ωB97X-D3(BJ) predicts that an intermediate of the gas-phase ligand exchange TaHI4 + BH3 → TaH2I3 + BH2I (singlet, with both the old and the new bonds) has a r(B–I) for the bond made in the reaction of 2.24 Å and a MBO of the B–I bond that forms in the reaction of 0.87.